crystal, system, functional, remark, infrared intensity per cell for polarization perpendicular to the surface [km/mol]
Q³ α-cristobalite SiO2(101) surface (4.9 SiOH nm⁻²), "band of the wag of CH2 bonded to C and O (the lower in wavenumber of 2 such; one mode per cell) at the reacting site after the step O-HfCl3* + glycol → O-HfCl2(OCH2CH2OH)* + HCl (earlier: HfCl4 binds at O-H and loses Cl as HCl), simulation cell of 1.6 nm²", PBEsol, not checked against measurements; another conformer than in r2SCAN+rVV10; the product may have lower forms, 1.0
dimerized Si(100)-(2×1) slab with one Si–NH2 and one Si–H bond per dimer (all Si–NH2 on the same side of the row), "band of the C-C stretch of CH3 bonded to C (mixed with the N-C stretch of CH2 bonded to C and N; the lower in wavenumber of 2 such; 2 modes per cell) at the reacting site after the step N-H* + Hf(NEtMe)4 → N-Hf(NEtMe)3* + HNEtMe, simulation cell of 1.2 nm²", PBEsol, not checked against measurements; the product may have lower forms, 0.1